{"formula": "chalcopyrite copper gallium telluride", "case": "carriers: holes, per-atom: 0.05", "xc": "PBEsol", "superconducting critical temperature Tc at a hole concentration of 0.05 per atom [K]": 0.0, "superconducting Tc from an anisotropic calculation at a hole concentration of 0.05 per atom [K]": 0.0, "electron-phonon coupling constant λ at a doping of 0.05 holes per atom": 0.13, "logarithmically averaged phonon frequency ωln for hole doping of 0.05 per atom [meV]": 9.9}
{"formula": "CaB₂C₂", "sg": "I4/mcm, #140", "case": "carriers: holes, per-atom: 0.05", "xc": "PBEsol", "superconducting critical temperature Tc at a hole concentration of 0.05 per atom [K]": 68.4, "superconducting Tc from an anisotropic calculation at a hole concentration of 0.05 per atom [K]": 66.0, "electron-phonon coupling constant λ at a doping of 0.05 holes per atom": 1.28, "logarithmically averaged phonon frequency ωln for hole doping of 0.05 per atom [meV]": 53.5}